| Compound | Symmetry | System | Theory | Density of states within about 0.2 eV of the Fermi energy [states/eV per atom] | Average Fermi velocity [10⁵ m/s] | Strain energy [meV/atom] | Mean in-plane stress σ$_∥$ (positive = tensile) [GPa] |
|---|---|---|---|---|---|---|---|
| trigonal zirconium(IV) telluride | P-3m1, No. 164 | (0001) plane strained biaxially by +1.5% | PBE+D3(BJ) | 0.321 | 4.926 | 3.297 | 1.195 |